Relaxed structures from a DFT study of Au on Si's site next to S on Si's site in Si (Fd-3m)

They can include metastable forms, forms that only their symmetry keeps from distorting, and reference structures, such as a clean host or a free molecule. Many lattices were held, and may come from another functional. Learned potentials proposed many of the starting structures, and made any amorphous part.

A supercell with the defect (1 Au, 1 S and 214 Si atoms, charge +1), relaxed in HSE06:
216
Lattice="16.3327 0 0 0 0 16.3327 0 -16.3327 0" pbc="T T T"
Si 11.571 -15.655 0.679
Si 0.687 -15.635 0.665
Si 6.136 -15.648 0.689
Si 3.407 -12.918 0.689
Si 8.85 -12.932 0.683
Si 14.29 -12.927 0.679
Si 0.68 -10.209 0.68
Si 6.123 -10.205 0.683
Si 11.565 -10.217 0.686
Si 3.4 -7.484 0.68
Si 8.837 -7.491 0.686
Si 14.284 -7.501 0.665
Si 0.681 -4.766 0.67
Si 6.127 -4.764 0.679
Si 11.553 -4.771 0.665
Si 3.419 -2.035 0.666
Si 8.845 -2.042 0.68
Si 14.289 -2.041 0.672
Si 4.771 -14.285 2.046
Si 10.211 -14.295 2.043
Si 15.661 -14.277 2.028
Si 7.487 -11.569 2.042
Si 12.929 -11.575 2.047
Si 10.202 -8.853 2.044
Si 15.643 -8.854 2.033
Si 4.759 -8.843 2.043
Si 2.037 -6.121 2.038
Si 7.479 -6.126 2.047
Si 12.911 -6.144 2.01
Si 4.777 -3.393 2.028
Si 10.2 -3.412 2.033
Si 15.651 -3.405 2.023
Si 2.061 -0.662 2.006
Si 12.933 -0.684 2.038
Si 2.042 -11.564 2.054
Si 7.49 -0.68 2.054
Si 14.272 -4.783 3.349
Si 0.701 -2.022 3.342
Si 8.859 -15.655 3.411
Si 3.405 -15.649 3.399
Si 14.294 -15.63 3.371
Si 0.681 -12.936 3.417
Si 6.129 -12.925 3.407
Si 11.569 -12.94 3.408
Si 3.4 -10.196 3.411
Si 8.843 -10.212 3.407
Si 14.287 -10.209 3.405
Si 0.672 -7.49 3.386
Si 6.116 -7.486 3.408
Si 11.563 -7.491 3.401
Si 3.424 -4.76 3.371
Si 8.845 -4.769 3.406
Si 11.564 -2.05 3.386
Si 6.118 -2.041 3.415
Si 15.616 -6.131 4.726
Si 2.061 -3.376 4.696
Si 12.923 -3.439 4.725
Si 15.679 -0.66 4.695
Si 2.053 -14.303 4.781
Si 7.493 -14.292 4.764
Si 12.94 -14.303 4.764
Si 4.763 -11.561 4.765
Si 10.209 -11.575 4.764
Si 15.652 -11.566 4.766
Si 2.026 -8.831 4.767
Si 7.48 -8.847 4.765
Si 12.927 -8.845 4.768
Si 4.751 -6.114 4.764
Si 10.209 -6.128 4.769
Si 7.488 -3.402 4.766
Si 4.751 -0.669 4.78
Si 10.223 -0.695 4.767
Si 0.629 -4.679 5.965
Si 14.374 -2.091 5.962
Si 0.661 -15.667 6.138
Si 11.623 -15.705 6.126
Si 6.132 -15.65 6.128
Si 3.405 -12.923 6.128
Si 8.861 -12.944 6.128
Si 14.29 -12.929 6.122
Si 0.675 -10.2 6.128
Si 6.11 -10.193 6.128
Si 11.563 -10.211 6.127
Si 8.843 -7.491 6.127
Si 14.274 -7.474 6.135
Si 3.349 -7.431 6.126
Si 6.126 -4.766 6.122
Si 11.58 -4.781 6.135
Si 3.387 -2.062 6.137
Si 8.855 -2.048 6.128
Si 4.777 -14.278 7.48
Si 10.241 -14.323 7.483
Si 15.66 -14.279 7.485
Si 2.042 -11.559 7.484
Si 7.479 -11.575 7.484
Si 12.93 -11.571 7.486
Si 10.182 -8.872 7.489
Si 4.731 -8.814 7.483
Si 15.64 -8.84 7.483
Si 12.894 -6.162 7.525
Si 7.484 -6.125 7.486
Si 1.93 -6.03 7.471
Au 15.486 -3.563 7.483
Si 4.776 -3.395 7.484
Si 10.215 -3.414 7.483
Si 13.024 -0.792 7.471
Si 7.496 -0.68 7.484
Si 2.092 -0.631 7.518
Si 8.862 -15.659 8.847
Si 14.333 -15.693 8.816
Si 11.588 -12.952 8.844
Si 0.685 -12.918 8.848
Si 3.395 -10.194 8.846
Si 14.286 -10.205 8.848
Si 0.645 -7.459 8.846
Si 6.103 -7.467 8.844
Si 8.85 -4.769 8.848
Si 3.362 -4.721 8.815
Si 11.596 -2.077 8.847
Si 6.136 -2.038 8.848
Si 3.438 -15.617 8.881
Si 6.128 -12.926 8.852
Si 8.83 -10.224 8.851
Si 11.532 -7.523 8.85
Si 14.193 -4.862 8.966
S 0.827 -1.895 8.985
Si 2.052 -14.263 10.216
Si 7.499 -14.289 10.204
Si 12.958 -14.326 10.202
Si 4.765 -11.555 10.204
Si 10.213 -11.584 10.204
Si 15.651 -11.564 10.206
Si 12.92 -8.854 10.214
Si 2.027 -8.827 10.194
Si 7.47 -8.841 10.204
Si 4.729 -6.097 10.203
Si 10.2 -6.135 10.215
Si 7.492 -3.405 10.206
Si 4.792 -0.67 10.216
Si 10.229 -0.695 10.194
Si 15.609 -6.168 10.262
Si 2.079 -3.361 10.269
Si 12.886 -3.447 10.262
Si 15.693 -0.643 10.27
Si 11.577 -15.664 11.562
Si 0.723 -15.619 11.609
Si 6.144 -15.64 11.576
Si 3.414 -12.91 11.576
Si 8.853 -12.933 11.571
Si 14.297 -12.937 11.559
Si 0.676 -10.197 11.563
Si 6.122 -10.202 11.57
Si 11.565 -10.219 11.569
Si 3.391 -7.477 11.561
Si 8.835 -7.49 11.569
Si 14.277 -7.526 11.616
Si 6.118 -4.758 11.56
Si 11.528 -4.778 11.617
Si 0.639 -4.748 11.558
Si 14.306 -2.083 11.557
Si 3.435 -1.998 11.609
Si 8.857 -2.046 11.563
Si 4.774 -14.281 12.93
Si 10.215 -14.297 12.928
Si 15.649 -14.278 12.942
Si 2.042 -11.553 12.924
Si 7.488 -11.567 12.929
Si 12.928 -11.583 12.924
Si 10.201 -8.854 12.925
Si 4.757 -8.839 12.927
Si 2.042 -6.104 12.915
Si 7.472 -6.127 12.924
Si 12.915 -6.139 12.946
Si 4.777 -3.405 12.942
Si 7.502 -0.68 12.925
Si 12.951 -0.68 12.914
Si 15.646 -8.873 12.954
Si 10.181 -3.408 12.954
Si 15.651 -3.403 12.957
Si 2.057 -0.665 12.967
Si 8.854 -15.654 14.291
Si 14.293 -15.651 14.292
Si 3.424 -15.631 14.307
Si 0.688 -12.916 14.289
Si 6.13 -12.925 14.296
Si 11.57 -12.936 14.291
Si 3.401 -10.2 14.291
Si 8.846 -10.209 14.293
Si 14.286 -10.232 14.299
Si 0.675 -7.479 14.28
Si 6.119 -7.484 14.291
Si 11.555 -7.5 14.298
Si 3.403 -4.761 14.292
Si 8.822 -4.769 14.299
Si 14.281 -4.775 14.298
Si 0.685 -2.037 14.303
Si 6.139 -2.034 14.289
Si 11.575 -2.047 14.279
Si 12.921 -8.866 15.648
Si 2.039 -8.839 15.649
Si 10.189 -6.134 15.648
Si 10.215 -0.683 15.649
Si 2.05 -14.271 15.651
Si 7.492 -14.291 15.654
Si 12.931 -14.293 15.654
Si 4.765 -11.562 15.653
Si 10.208 -11.574 15.653
Si 15.652 -11.574 15.658
Si 7.481 -8.847 15.651
Si 4.761 -6.124 15.654
Si 15.65 -6.13 15.65
Si 2.048 -3.401 15.654
Si 7.48 -3.402 15.657
Si 12.924 -3.405 15.65
Si 4.784 -0.672 15.651
Si 15.654 -0.674 15.654
